First-principles data

tetragonal As2Be2Mn2Te10Zn9 [P-4m2], (100) surface plane | r²SCAN+rVV10 | surface energy per unit area: 0.58 J/m²
wulfenite (PbMoO4) [I41/a] | HSE06 | calculated band gap Eg: 3.74 eV
BiTi11N11 [P4/nmm] | r2SCAN | net magnetization: 0.00 μ_B/atom
monoclinic Ni2O5Sn [C2/m] | r²SCAN+U+rVV10 | calculated band gap Eg: 0.32 eV